Formula; Case; Method; Remark; Result
amorphous InGaZnO4 with 6.9 OH groups/nm²; Cl atom (bonded to Mo) of intact adsorbed MoO2Cl2, coverage = 0.86/nm2; r2SCAN ΔSCF on r2SCAN+rVV10 geometries; "not checked against measurements; one small patch, and a learned potential made the glass; the surface is metastable, as it has a lower form; partly dissociated, with a bond stretched by over 18%; at best metastable, as a reacted form is lower; a bond of the surface opens"; "core-level Cl 2p3/2 binding-energy shift (relative to Cl bonded to Mo in gaseous MoO2Cl2) -3.06 eV; initial-state part of the Cl 2p3/2 shift (relative to Cl bonded to Mo in gaseous MoO2Cl2) -1.83 eV; final-state (screening) part of the Cl 2p3/2 shift (relative to Cl bonded to Mo in gaseous MoO2Cl2) -1.23 eV"
bare W(110) surface; "Cl atom (bonded to Mo, and to 3 W of the surface; one of 2 alike) of intact adsorbed MoCl5, coverage = 0.88/nm2"; r2SCAN ΔSCF on r2SCAN+rVV10 geometries; "not checked against measurements; may be in another magnetic state; at best metastable, as a reacted form is lower"; "core-level Cl 2p3/2 binding-energy shift (relative to Cl bonded to H in gaseous HCl, after adding the adsorbate-free surface's work function) -2.97 eV; initial-state part of the Cl 2p3/2 shift (relative to Cl bonded to H in gaseous HCl, after adding the adsorbate-free surface's work function) 1.50 eV; final-state (screening) part of the Cl 2p3/2 shift (relative to Cl bonded to H in gaseous HCl, after adding the adsorbate-free surface's work function) -4.47 eV"
clean (010)-oriented NiSi surface (Pnma convention, b shorter than a and c); Cl atom (bonded to Si of the surface) of reacted MoOCl4 (split into Cl3MoO (on Ni and Si) and Cl (on Si)), coverage = 0.89/nm2; PBEsol ΔSCF on r2SCAN+rVV10 geometries; "not checked against measurements; the thin slab distorts; the surface is metastable, as it has a lower form; other products may be lower"; core-level Cl 2p3/2 binding-energy shift (relative to Cl bonded to Mo in gaseous MoOCl4, after adding the adsorbate-free surface's work function) -2.64 eV
bare Ir(111); "Cl atom (in Cl2Si; bonded to Si) of reacted SiH2Cl2 (split into Cl2Si (on Ir) and 2 × H (on Ir)), coverage 0.98 per nm²"; RPBE ΔSCF on r2SCAN+rVV10 geometries; "not checked against measurements; other products may be lower"; core-level Cl 2p3/2 binding-energy shift (relative to Cl bonded to Si in gaseous SiH2Cl2, after adding the adsorbate-free surface's work function) -1.94 eV
pristine NiAl(110); "Cl atom (in CH3Cl2Si; bonded to Si; one of 2 alike) of reacted SiMeCl3 (split into CH3Cl2Si (on Ni) and Cl (on Al and Ni)), coverage = 1.08/nm2"; r2SCAN ΔSCF on r2SCAN+rVV10 geometries; "not checked against measurements; other products may be lower"; "core-level Cl 2p3/2 binding-energy shift (relative to Cl bonded to Si in gaseous SiMeCl3, after adding the adsorbate-free surface's work function) -2.28 eV; initial-state part of the Cl 2p3/2 shift (relative to Cl bonded to Si in gaseous SiMeCl3, after adding the adsorbate-free surface's work function) 0.28 eV; final-state (screening) part of the Cl 2p3/2 shift (relative to Cl bonded to Si in gaseous SiMeCl3, after adding the adsorbate-free surface's work function) -2.56 eV"
bare Cu(111) surface; "Cl atom (bonded to 3 Cu of the surface; one of 3 alike) of reacted SnCl4 (split into Cl2Sn (on Cu) and 2 × Cl (on Cu)), coverage = 1.14/nm2"; RPBE ΔSCF on r2SCAN+rVV10 geometries; "not checked against measurements; other products may be lower"; core-level Cl 2p3/2 binding-energy shift (relative to Cl bonded to Sn in gaseous SnCl4, after adding the adsorbate-free surface's work function) -3.19 eV
hydroxylated α-Al2O3(0001), with 15.3 bridging OH per nm²; "Cl atom (in Cl2HSi; bonded to Si; accepting an H bond from O; one of 2 alike) of the adsorbed product of the step O-H* + SiHCl3 → O-SiHCl2* + HCl, coverage 0.73 per nm²"; r2SCAN ΔSCF on r2SCAN+rVV10 geometries; "not checked against measurements; the product may have lower forms"; "core-level Cl 2p3/2 binding-energy shift (relative to Cl bonded to Si in gaseous SiHCl3) -2.50 eV; initial-state part of the Cl 2p3/2 shift (relative to Cl bonded to Si in gaseous SiHCl3) -1.53 eV; final-state (screening) part of the Cl 2p3/2 shift (relative to Cl bonded to Si in gaseous SiHCl3) -0.97 eV"
amorphous Si3N4 with 4.3 NH2 and 4.3 NH per nm²; "Cl atom (bonded to Al; one of 3 alike) of intact adsorbed AlCl3, coverage 0.86 per nm²"; HSE06 ΔSCF on r2SCAN+rVV10 geometries; "not checked against measurements; one small patch, and a learned potential made the glass; the surface is metastable, as it has a lower form"; core-level Cl 2p3/2 binding-energy shift (relative to Cl bonded to Al in gaseous AlCl3) -3.45 eV